HSE06 predicts that LaYNi4Ga2 (space group P-6m2) has a density of states within about 0.2 eV of the Fermi level of 0.462 states/eV per atom, a shear modulus (Hill average) of 36.49 GPa, a Young's modulus (Hill average) of 96.93 GPa, an elastic constant C11 of 181.6 GPa, an elastic constant C12 of 87.29 GPa and an elastic constant C13 of 52.59 GPa. MS0 predicts that Cu4 Mg1 Nb1 (space group F-43m, No. 216) has a density of states within about 0.2 eV of the Fermi level of 0.717 states/eV per atom. optB88-vdW gives Cu1 Ru2 Zr3 (space group P4/mmm, No. 123) (using the Zr3Fe2Cu cell parameters) a density of states within about 0.2 eV of the Fermi level of 0.612 states/eV per atom. r2SCAN gives Pb2 U1 (space group Cmmm, No. 65) a density of states within about 0.2 eV of the Fermi level of 0.652 states/eV per atom, a spin polarisation near the Fermi level of 26.41 % and a largest spin moment on one atom of 2.709 μB. vdW-DF-cx predicts that Nb2Ti4Ta3 (space group P-3m1) has a density of states within about 0.2 eV of the Fermi level of 1.806 states/eV per atom. MS0 predicts that Pd1 Sc2 Si2 (space group C2/m, No. 12) (under uniaxial strain of -1.2% in the [001] direction) (remark: doubtful: the average over energy may be far from the value at the Fermi level itself, and can even change the other way) has a density of states within about 0.2 eV of the Fermi level of 0.643 states/eV per atom. r2SCAN+SOC predicts that Cd1 Ir2 Sc1 (space group Fm-3m, No. 225) (using the ScIr2In cell parameters) has a density of states within about 0.2 eV of the Fermi level of 0.492 states/eV per atom. PBEsol predicts that TiWAl6 (space group C2/m) has a density of states within about 0.2 eV of the Fermi level of 0.238 states/eV per atom. LDA predicts that Ba2IrPtO6 (space group P-3m1) has a density of states within about 0.2 eV of the Fermi level of 0.784 states/eV per atom. LDA gives Sr3Zn4Si2 (space group C2/m) (+2.25% biaxial strain in the (001) plane, other dimensions held) a density of states within about 0.2 eV of the Fermi level of 0.408 states/eV per atom, an energy relative to the unstrained cell of 9.591 meV/atom and a mean in-plane stress, positive in tension of 2.883 GPa. PBEsol gives C3 N1 Ti6 (space group C2, No. 5) (using the Zr6C3N cell parameters) a density of states within about 0.2 eV of the Fermi level of 0.663 states/eV per atom. PBEsol predicts that Heusler MnCo2Ge (+3% (001) biaxial strain, out-of-plane dimension fixed) has a density of states within about 0.2 eV of the Fermi level of 0.349 states/eV per atom, a mean Fermi velocity of 4.758 10⁵ m/s, a spin polarisation near the Fermi level of 92.58 %, a largest spin moment on one atom of 3.065 μB, a magnetocrystalline anisotropy (positive for an easy axis) of -0.008 meV/atom and a magnetocrystalline anisotropy per volume (positive for an easy axis) of -0.108 MJ/m³. In the lab, unstrained MnCo2Ge (L21, Fm-3m) shows an ordered moment of 3.6 μB (for Mn).